Calculated properties

Within r2SCAN, EuCd<sub>2</sub>P<sub>2</sub> in P-3m1 is found to have an average atomic basin volume of europium from Bader analysis of 20.2 Å³, an average atomic basin volume of cadmium from Bader analysis of 20.4 Å³ and an average atomic basin volume of phosphorus from Bader analysis of 27.4 Å³.
Cs<sub>2</sub>PbO<sub>3</sub> in Cmcm was studied in r2SCAN, where its average atomic basin volume of cesium from Bader analysis equals 33.6 Å³, its average atomic basin volume of lead from Bader analysis equals 16.8 Å³ and its average atomic basin volume of oxygen from Bader analysis equals 17.3 Å³.
Ba<sub>2</sub>La<sub>3</sub>Si<sub>7</sub> in P-62m was studied in r2SCAN, where its average atomic basin volume of barium from Bader analysis equals 28.4 Å³, its average atomic basin volume of lanthanum from Bader analysis equals 24.9 Å³ and its average atomic basin volume of silicon from Bader analysis equals 25.8 Å³.
LaPd2CuGa2 in Cmmm was studied in r2SCAN, where its average atomic basin volume of lanthanum from Bader analysis equals 22.0 Å³, its average atomic basin volume of palladium from Bader analysis equals 20.3 Å³, its average atomic basin volume of copper from Bader analysis equals 14.7 Å³ and its average atomic basin volume of gallium from Bader analysis equals 14.7 Å³.
Within r2SCAN+rVV10, Mg2SnSe4 in Pnma is found to have an average atomic basin volume of magnesium from Bader analysis of 6.2 Å³, an average atomic basin volume of tin from Bader analysis of 20.7 Å³ and an average atomic basin volume of selenium from Bader analysis of 35.4 Å³.
Within r2SCAN, ZrVAs in Pnma is found to have an average atomic basin volume of zirconium from Bader analysis of 15.1 Å³, an average atomic basin volume of vanadium from Bader analysis of 13.2 Å³ and an average atomic basin volume of arsenic from Bader analysis of 21.8 Å³.
Rh<sub>3</sub>In<sub>2</sub>Se<sub>2</sub> in R-3m was studied in r2SCAN, where its average atomic basin volume of rhodium from Bader analysis equals 17.5 Å³, its average atomic basin volume of indium from Bader analysis equals 18.0 Å³ and its average atomic basin volume of selenium from Bader analysis equals 21.4 Å³.
Within r2SCAN, Zr<sub>4</sub>AuGa<sub>3</sub> in Pmm2 is found to have an average atomic basin volume of zirconium from Bader analysis of 16.1 Å³, an average atomic basin volume of gold from Bader analysis of 27.0 Å³ and an average atomic basin volume of gallium from Bader analysis of 21.9 Å³.
Ca<sub>2</sub>HgCl<sub>6</sub> in C2/m was studied in r2SCAN+rVV10, where its average atomic basin volume of calcium from Bader analysis equals 13.1 Å³, its average atomic basin volume of mercury from Bader analysis equals 20.1 Å³ and its average atomic basin volume of chlorine from Bader analysis equals 32.3 Å³.
Within r2SCAN, BaAg<sub>2</sub>Hg<sub>2</sub>O<sub>4</sub> in P4/nbm is found to have an average atomic basin volume of silver from Bader analysis of 22.3 Å³, an average atomic basin volume of barium from Bader analysis of 24.5 Å³, an average atomic basin volume of mercury from Bader analysis of 20.1 Å³ and an average atomic basin volume of oxygen from Bader analysis of 13.9 Å³.
Within r2SCAN, Y<sub>2</sub>CoCdC in P4/mmm is found to have an average atomic basin volume of yttrium from Bader analysis of 16.0 Å³, an average atomic basin volume of cobalt from Bader analysis of 17.9 Å³, an average atomic basin volume of cadmium from Bader analysis of 30.6 Å³ and an average atomic basin volume of carbon from Bader analysis of 14.5 Å³.
Within r2SCAN+rVV10, PrH<sub>2</sub>I in R-3m is found to have an average atomic basin volume of praseodymium from Bader analysis of 19.2 Å³, an average atomic basin volume of hydrogen from Bader analysis of 9.1 Å³ and an average atomic basin volume of iodine from Bader analysis of 42.3 Å³.
Ni3InAs in Pbcm was studied in r2SCAN, where its average atomic basin volume of nickel from Bader analysis equals 11.6 Å³, its average atomic basin volume of indium from Bader analysis equals 18.0 Å³ and its average atomic basin volume of arsenic from Bader analysis equals 15.5 Å³.
Lu<sub>2</sub>Ge<sub>2</sub>O<sub>7</sub> in P-1 was studied in r2SCAN, where its average atomic basin volume of lutetium from Bader analysis equals 12.1 Å³, its average atomic basin volume of germanium from Bader analysis equals 7.4 Å³ and its average atomic basin volume of oxygen from Bader analysis equals 13.7 Å³.
NiRuGaAl in Pmmm was studied in r2SCAN, where its average atomic basin volume of nickel from Bader analysis equals 14.1 Å³, its average atomic basin volume of ruthenium from Bader analysis equals 19.6 Å³, its average atomic basin volume of gallium from Bader analysis equals 11.4 Å³ and its average atomic basin volume of aluminum from Bader analysis equals 5.3 Å³.
Within r2SCAN, Mg<sub>2</sub>PtGa<sub>6</sub> in C2/m is found to have an average atomic basin volume of magnesium from Bader analysis of 7.0 Å³, an average atomic basin volume of platinum from Bader analysis of 28.8 Å³ and an average atomic basin volume of gallium from Bader analysis of 19.1 Å³.
Cs4US5 in I4, #79 was studied in r2SCAN+rVV10, where its average atomic basin volume of cesium from Bader analysis equals 39.0 Å³, its average atomic basin volume of uranium from Bader analysis equals 20.0 Å³ and its average atomic basin volume of sulfur from Bader analysis equals 36.2 Å³.
ZnNi2TeO6 in Pnnm was studied in r2SCAN+U, where its average atomic basin volume of zinc from Bader analysis equals 10.6 Å³, its average atomic basin volume of nickel from Bader analysis equals 8.9 Å³, its average atomic basin volume of tellurium from Bader analysis equals 8.6 Å³ and its average atomic basin volume of oxygen from Bader analysis equals 12.0 Å³.
C14H11N3O2S in P-1 was studied in r2SCAN+rVV10, where its average atomic basin volume of carbon from Bader analysis equals 9.9 Å³, its average atomic basin volume of hydrogen from Bader analysis equals 6.4 Å³, its average atomic basin volume of oxygen from Bader analysis equals 13.5 Å³, its average atomic basin volume of nitrogen from Bader analysis equals 13.2 Å³ and its average atomic basin volume of sulfur from Bader analysis equals 28.7 Å³.
Within r2SCAN, NiAs-type NbS is found to have an average atomic basin volume of niobium from Bader analysis of 13.5 Å³ and an average atomic basin volume of sulfur from Bader analysis of 17.7 Å³.
Within r2SCAN, VCo in Pm-3m is found to have an average atomic basin volume of vanadium from Bader analysis of 10.1 Å³ and an average atomic basin volume of cobalt from Bader analysis of 14.0 Å³.
CrCo<sub>2</sub>Pd<sub>6</sub> in Fmmm was studied in r2SCAN, where its average atomic basin volume of chromium from Bader analysis equals 10.2 Å³, its average atomic basin volume of cobalt from Bader analysis equals 11.0 Å³ and its average atomic basin volume of palladium from Bader analysis equals 15.8 Å³.
Within r2SCAN, Ca<sub>4</sub>Ag<sub>3</sub>Au in Pmm2 is found to have an average atomic basin volume of calcium from Bader analysis of 15.8 Å³, an average atomic basin volume of silver from Bader analysis of 36.4 Å³ and an average atomic basin volume of gold from Bader analysis of 38.2 Å³.
Within r2SCAN, MgCuP in Pnma is found to have an average atomic basin volume of magnesium from Bader analysis of 5.7 Å³, an average atomic basin volume of copper from Bader analysis of 13.4 Å³ and an average atomic basin volume of phosphorus from Bader analysis of 24.9 Å³.
Within r2SCAN, RbCaCdF6 in Imma is found to have an average atomic basin volume of rubidium from Bader analysis of 27.1 Å³, an average atomic basin volume of calcium from Bader analysis of 12.0 Å³, an average atomic basin volume of cadmium from Bader analysis of 13.4 Å³ and an average atomic basin volume of fluorine from Bader analysis of 16.3 Å³.
Na<sub>3</sub>Ce<sub>2</sub>AgSe<sub>6</sub> in C2/m was studied in r2SCAN+rVV10, where its average atomic basin volume of sodium from Bader analysis equals 9.5 Å³, its average atomic basin volume of silver from Bader analysis equals 20.6 Å³, its average atomic basin volume of cerium from Bader analysis equals 19.3 Å³ and its average atomic basin volume of selenium from Bader analysis equals 36.0 Å³.
Rb<sub>3</sub>NaCe<sub>2</sub>Se<sub>6</sub> in C2/m was studied in r2SCAN+rVV10, where its average atomic basin volume of rubidium from Bader analysis equals 28.7 Å³, its average atomic basin volume of sodium from Bader analysis equals 10.0 Å³, its average atomic basin volume of cerium from Bader analysis equals 19.8 Å³ and its average atomic basin volume of selenium from Bader analysis equals 40.2 Å³.
Pd<sub>2</sub>Au<sub>3</sub>Sn<sub>2</sub> in C2/m was studied in r2SCAN, where its average atomic basin volume of palladium from Bader analysis equals 17.5 Å³, its average atomic basin volume of gold from Bader analysis equals 19.6 Å³ and its average atomic basin volume of tin from Bader analysis equals 16.9 Å³.
Ni5MnO4(BO3)2 in Pmc21 was studied in r2SCAN+U, where its average atomic basin volume of nickel from Bader analysis equals 8.4 Å³, its average atomic basin volume of manganese from Bader analysis equals 7.5 Å³, its average atomic basin volume of boron from Bader analysis equals 1.5 Å³ and its average atomic basin volume of oxygen from Bader analysis equals 11.4 Å³.
TaCo3 in R-3m was studied in r2SCAN, where its average atomic basin volume of tantalum from Bader analysis equals 12.4 Å³ and its average atomic basin volume of cobalt from Bader analysis equals 11.7 Å³.
Nb<sub>5</sub>Rh in Cmmm was studied in r2SCAN, where its average atomic basin volume of niobium from Bader analysis equals 16.5 Å³ and its average atomic basin volume of rhodium from Bader analysis equals 20.6 Å³.
Within r2SCAN+U, α-Na<sub>2</sub>CuP<sub>2</sub>O<sub>7</sub> is found to have an average atomic basin volume of sodium from Bader analysis of 8.6 Å³, an average atomic basin volume of copper from Bader analysis of 11.2 Å³, an average atomic basin volume of phosphorus from Bader analysis of 2.9 Å³ and an average atomic basin volume of oxygen from Bader analysis of 16.6 Å³.